cadmium(II) chloride (CdCl2) in Pnnm, No. 58, (001) face, 7.8 Å film / DFT (LDA) / ionization potential 7.9 eV
sodium nitrite (NaNO2) in Imm2, No. 44, (110) face, 6.1 Å film / HSE06@PBE / ionization potential 7.1 eV